Computed values

## alpha-aluminium oxide, nearest-neighbor Cl_O–Ca_Al pair, charge +2, spin 1, about C1 symmetry, nucleus: O with 3 Al at 1.88 to 1.95 Å, 1 O at 2.13 Å and 1 Ca at 2.18 Å, 5.85 Å from the atom with the most spin
PBEsol on HSE06 geometries results
isotropic ¹⁷O HFCC: -22.2 MHz
anisotropic ¹⁷O hyperfine coupling constant b (A∥ = a + 2b): -29.8 MHz
C_Q(¹⁷O): -5.19 MHz
spin-up minus spin-down electron count in the atom's Voronoi cell: 0.371 electrons

## monoclinic hafnium dioxide, nearest-neighbor Zr_Hf–Ti_Hf pair, charge +1, spin 1/2, about C1 symmetry, nucleus: O with 1 Zr at 2.03 Å and 2 Hf at 2.07 to 2.15 Å, 2.75 Å from the atom with the most spin
DD-PBE0 on HSE06 geometries results
isotropic ¹⁷O HFCC: -5.94 MHz
anisotropic ¹⁷O hyperfine coupling constant b (A∥ = a + 2b): -6.78 MHz
C_Q(¹⁷O): 0.88 MHz
spin-up minus spin-down electron count in the atom's Voronoi cell: 0.038 electrons

## m-zirconium oxide, nearest-neighbor v_O–Ti_Zr pair, charge -1, spin 1/2, on the O site with 3 Zr at a mean 2.09 Å, about C1 symmetry, nucleus: O with 3 Zr at 2.12 to 2.26 Å and 1 Ti at 2.18 Å, 2.18 Å from the atom with the most spin
PBEsol on HSE06 geometries results
isotropic ¹⁷O HFCC: 2.61 MHz
anisotropic ¹⁷O hyperfine coupling constant b (A∥ = a + 2b): 1.50 MHz
spin-up minus spin-down electron count in the atom's Voronoi cell: 0.019 electrons

## HfZrO4 (Pc), W on Hf's site, polar orthorhombic phase, Hf and Zr in alternate (001) planes, charge -2, spin 1, about C1 symmetry, nucleus: O with 2 Zr at 2.12 to 2.24 Å, 1 W at 2.18 Å and 1 Hf at 2.24 Å, 2.18 Å from the atom with the most spin
DD-PBE0 on HSE06 geometries results
remark: this charge is never the stable one
isotropic ¹⁷O HFCC: -4.17 MHz
anisotropic ¹⁷O hyperfine coupling constant b (A∥ = a + 2b): 2.28 MHz
spin-up minus spin-down electron count in the atom's Voronoi cell: 0.077 electrons